First-principles data

Calculations on AgIn₃As₂Se₂ [P-4m2, tetragonal] with HSE06 with spin-orbit coupling where it matters, averaged at 300 K, over all directions yield a mean hole mass in HSE06 of 0.61 mₑ. Calculations on ZnAl2GeN4 [I-42m] with HSE06 with spin-orbit coupling where it matters, averaged at 300 K, over all directions yield a mean hole mass in HSE06 of 1.14 mₑ. Calculations on HgInAsSe [R3m, rhombohedral] with HSE06 with spin-orbit coupling where it matters, averaged at 300 K, over all directions yield a mean hole mass in HSE06 of 0.31 mₑ. With HSE06 with spin-orbit coupling where it matters, averaged at 300 K, over all directions, we obtain for wurtzite-derived zinc titanium nitride a mean hole mass in HSE06 of 1.61 mₑ. With HSE06 with spin-orbit coupling where it matters, averaged at 300 K, over all directions, we obtain for AgCuCdSiTe₄ [I-4, tetragonal] a mean hole mass in HSE06 of 0.44 mₑ. With HSE06 with spin-orbit coupling where it matters, averaged at 300 K, over all directions, we obtain for ZnGeAsP [Cc, monoclinic] a mean hole mass in HSE06 of 0.36 mₑ. With HSE06 with spin-orbit coupling where it matters, averaged at 300 K, over all directions, we obtain for Ag₂HgGeTe₄ [I-4, tetragonal] a mean hole mass in HSE06 of 0.48 mₑ. With HSE06 with spin-orbit coupling where it matters, averaged at 300 K, over all directions, we obtain for GeAs₄Se₈ [F-43m, cubic] a mean hole mass in HSE06 of 0.57 mₑ. With HSE06 with spin-orbit coupling where it matters, averaged at 300 K, over all directions, we obtain for CuHg₂BSe₄ [I-4, tetragonal] a mean hole mass in HSE06 of 0.64 mₑ. Calculations on Cu₂AlBTe₄ [I-4, tetragonal] with HSE06 with spin-orbit coupling where it matters, averaged at 300 K, over all directions yield a mean hole mass in HSE06 of 0.44 mₑ. With HSE06 with spin-orbit coupling where it matters, averaged at 300 K, over all directions, we obtain for CuAu-ordered In₀.₅Al₀.₅As [P-4m2, tetragonal] a mean hole mass in HSE06 of 0.38 mₑ. Calculations on tetragonal silver gallium sulfide with HSE06 with spin-orbit coupling where it matters, averaged at 300 K, over all directions yield a mean hole mass in HSE06 of 0.98 mₑ. With HSE06 with spin-orbit coupling where it matters, averaged at 300 K, over all directions, we obtain for Ag3SbTe3 [R-3] a mean hole mass in HSE06 of 0.45 mₑ. Calculations on SrZn2As2 [P-3m1] with HSE06 with spin-orbit coupling where it matters, averaged at 300 K, over all directions yield a mean hole mass in HSE06 of 0.32 mₑ. Calculations on ordered Cd₀.₇₅Zn₀.₂₅Se [P-43m, cubic] with HSE06 with spin-orbit coupling where it matters, averaged at 300 K, over all directions yield a mean hole mass in HSE06 of 0.76 mₑ. With HSE06 with spin-orbit coupling where it matters, averaged at 300 K, over all directions, we obtain for Pb₂GeTeSe₂ [P3m1, trigonal] a mean hole mass in HSE06 of 0.23 mₑ.